DFT results

hybrid DFT (HSE06) run on SC16 GaAs, Ir_Ga, substitution level 1/16 finished: computed width of the largest electronic gap close to E_F = 0.404 eV, computed highest occupied to lowest unoccupied eigenvalue gap = 0.000 eV [measured: GaAs (phase not stated): band gap 1.42 eV (approximate, undoped)]
HISS run on (010)-oriented monoclinic NbVC surface [C2/m, no. 12], slab thickness = 7.5 Å finished: work function Φ = 3.3 eV
hybrid DFT (HSE06) run on (001)-oriented orthorhombic V11Co surface [Immm, no. 71], slab thickness = 6.1 Å finished: work function Φ = 4.9 eV
r2SCAN+rVV10 run on orthorhombic SrCuBiS3 [Cmcm, no. 63], neutral V_Bi, cell size N_atoms = 36 (remark: doubtful: the moment doesn't fit the electron count, so bands are partly filled on this k-mesh) finished: computed width of the largest electronic gap close to E_F = 1.557 eV, computed highest occupied to lowest unoccupied eigenvalue gap = 0.000 eV
DFT-PBEsol run on cubic Ca2AuGa [Fm-3m, no. 225] finished: frequency of the lowest Γ-point optical mode (negative values denote imaginary frequencies) = 67.53 cm^-1
DFT (LDA) run on orthorhombic Sn3GeO8 [C222, no. 21], neutral V_O (site 2 of 3), 36-atom supercell, referenced to the pure elements (remark: doubtful: it includes the strain energy of another functional's geometry) finished: energy of formation = 4.3 eV
DFT (r2SCAN) run on hexagonal Na3Ba3AsSb2 [P-62m, no. 189] finished: harmonic mean of the directional hole effective masses = 0.305 m0
DFT-PBEsol run on pseudobrookite MgTi2O5, C_O (next to 2 Mg and 2 Ti), substitution level 1/30 finished: substitution energy E_sub = 9.3 eV
r2SCAN+D3(BJ) run on trigonal SrAlSiH [P3m1, no. 156] finished: ΔH_f = -0.5 eV per atom
DFT-PBEsol run on monoclinic Al4GaP3As2 [Cm, no. 8], neutral Ga_P (site 3 of 3), cell size N_atoms = 30 (remark: doubtful: it relaxed to a cell whose proportions differ from the given one's by over 8%) finished: computed width of the largest electronic gap close to E_F = 0.531 eV, computed highest occupied to lowest unoccupied eigenvalue gap = 0.000 eV
hybrid DFT (HSE06) run on (100)-oriented monoclinic Fe5O8 surface [C2/m, no. 12], slab thickness = 4.8 Å finished: total magnetic moment per atom = 1.1 Bohr magnetons per atom
rev-vdW-DF2 run on Zr3TiS8, two-dimensional structure finished: VBM depth below vacuum = 6.5 eV
DFT (r2SCAN) run on (110)-oriented orthorhombic Zr3TaSi2 surface [Fmm2, no. 42], slab thickness = 9.0 Å finished: surface energy per unit area = 2.3 J/m2
BEEF-vdW run on hexagonal Mo3Ru5 [P-6m2, no. 187] finished: density of states N(E) averaged over approximately E_F ± 0.2 eV = 0.943 states/eV per atom
sX-LDA run on Ca2Nb2O7 [C2/m], (110) surface, 10.9 Å film finished: computed bandgap energy = 5.4 eV [measured: bulk Ca2Nb2O7 (phase not stated): band gap 4.3 eV (powder)]
HSE12s run on (100)-oriented orthorhombic LaRhSn2 surface [Cmcm, no. 63], slab thickness = 6.8 Å finished: density of states N(E) averaged over approximately E_F ± 0.2 eV = 0.760 states/eV per atom
EV93 run on Ba6S5Te [C2/m], Bi substituting for Te, 1 in 4 finished: net spin magnetic moment per cell = 1.005 μB
DFT (r2SCAN) run on orthorhombic Ni4Zn3Ge [Fmmm, no. 69] finished: V/N = 12 A^3/atom
HSE12s run on Zr4PtGa3 [Pmm2], neutral Ga-on-Pt antisite, 32-atom cell finished: density of states N(E) averaged over approximately E_F ± 0.4 eV = 0.562 states/eV per atom
MS1 run on NiCuZnAl [P4mm], Pb substituting for Al, 1 in 8 finished: density of states N(E) averaged over approximately E_F ± 0.4 eV = 0.344 states/eV per atom
hybrid DFT (HSE06) run on beta-CuCNS [P63mc, no. 186], Ta_Cu, substitution level 1/8 (remark: doubtful: differences from other cells or methods may come from unequal k-meshes, smearings or other settings) finished: maximum local spin moment = 0.891 μB
DFT-PBEsol run on (100)-oriented orthorhombic GeSi3 surface [Pmmn, no. 59], hydrogen-terminated film, 9.7 Å thick finished: conduction band minimum below the vacuum level = 3.6 eV
DFT (r2SCAN) run on Y5AuSe4 [I4/m], (100) surface, 4.5 Å film (remark: doubtful) finished: density of states N(E) averaged over approximately E_F ± 0.2 eV = 0.686 states/eV per atom
DFT (r2SCAN) run on Y5AgIn4 [P4/mmm], Ge substituting for In (14-fold site), 1 in 16 finished: substitution energy E_sub = -0.1 eV